Computed values

Bi3SbTe6 in R3m, -1.5% biaxial strain in the (0001) plane | GFN1-xTB (tight binding) | volume 29.8 Å³ per atom
Zn3Cd3S4Se2 in P3m1, -2% biaxial strain in the (0001) plane | HSE06@PBE | calculated smallest direct gap 1.433 eV
SiO2 in Fddd | DFT (PBE) | mean electron mass 0.55 electron masses [expt.: SiO2 (amorphous): electron mass = 0.5 m_e (film, tunnelling effective mass, thermally grown thin oxide, Fowler-Nordheim tunnelling)]
AlGa2N3 in P3m1, at 6 GPa | DFT (PBEsol) | volume 10.7 Å³ per atom
Nb2ScYO8 in P2, -1.5% biaxial strain in the (001) plane | DFT (PBEsol) | hole mass (harmonic mean over directions) 1.832 m_e | energy relative to the unstrained cell 3.217 meV/atom | mean in-plane stress, positive in tension -2.813 GPa
cubic perovskite ZrSrO3 | PW91 | mean electron mass 0.50 electron masses
HgNi2Si in P4/mmm, at 8 GPa | DFT (PBE) | density of states within about 0.2 eV of the Fermi level 0.340 states/eV per atom | mean Fermi velocity 6.316 10⁵ m/s
CrNbTe4, sheet | HSE06 hybrid DFT (remark: doubtful: this k-mesh is coarse for a metal) | work function 4.87 eV
AlGaIn2S6 in P-6m2, at 1 GPa | LAK | mean electron mass 0.21 electron masses
Ge4AlInN2 in P-6m2 | PET-OMAD-S (machine-learned potential) | volume 16.8 Å³ per atom
Ga3InN3Sb in Pmm2, +0.8% uniaxial strain along [100] | MACE-MPA-0 (machine-learned potential) | volume 16.1 Å³ per atom
ZnCd5S6 in Cm | PBE+D3 | mean electron mass 0.13 electron masses
Zr3Si3N8 in R3 | DFT (PBEsol) | hole mass (harmonic mean over directions) 1.460 m_e | shear modulus (Hill average) 72.45 GPa | Young's modulus (Hill average) 188.7 GPa | elastic constant C11 251.1 GPa | elastic constant C12 118.2 GPa
IrGa2 in P4/mmm, on the lattice of Ga2Cu | DFT (PBEsol) | mean distance to the nearest neighbour 2.502 Å | mean distance from the Ir site to its 8 nearest neighbours 2.502 Å
hexagonal FeGe in P6/mmm, spins ferromagnetic | DFT (PBE) (remark: doubtful: it includes the strain energy of another functional's geometry) | energy of formation -0.12 eV per atom
AlSb | PBEsol0 | calculated band gap 2.29 eV [expt.: band gap = 1.6 eV (sphalerite, 298 K)]
CsCl-type CuPd, at 6 GPa | r2SCAN meta-GGA | mean Fermi velocity 4.363 10⁵ m/s
spinel Sc2CdS4 | DFT-LDA | hole mass (harmonic mean over directions) 0.382 m_e
PtSn2ZrSe8 in C2/m, +1.5% shear strain between [001] and [010] | r2SCAN meta-GGA | mean distance to the nearest neighbour 2.602 Å | shortest distance from Pt to its first shell of neighbours 2.519 Å | longest distance from Pt to its first shell of neighbours 2.557 Å
RuTiSr3O7 in I4mm, -3% biaxial strain in the (110) plane | DFT (PBEsol) | density of states within about 0.4 eV of the Fermi level 0.285 states/eV per atom | spin polarisation near the Fermi level 2.10 % | mean in-plane stress, positive in tension -9.864 GPa
MgCdZn2O4 in P3m1, P3m1 order with 30% unlike pairs | DFT (PBE) | calculated band gap 0.42 eV
Ge2Au2Te5 in P-3m1 | DFT-LDA (remark: doubtful) | density of states within about 0.2 eV of the Fermi level 0.410 states/eV per atom
NiPtHf2Ge2 in P-4m2, +2% biaxial strain in the (001) plane | r2SCAN meta-GGA (remark: without LO-TO splitting) | top optical phonon 229 cm⁻¹
TiO2 in Pnma, -3% biaxial strain in the (001) plane | MACE-MPA-0 (machine-learned potential) (remark: doubtful) | energy relative to the unstrained cell 8.949 meV/atom | mean in-plane stress, positive in tension -2.024 GPa